DFT results

When ordered Si0.5Ge0.5 [Imm2, No. 44] (uniaxially strained by +0.8% along [100]) is calculated with PBEsol, the energy relative to the unstrained cell is 0.568 meV/atom and the uniaxial stress, positive in tension is 1.139 GPa.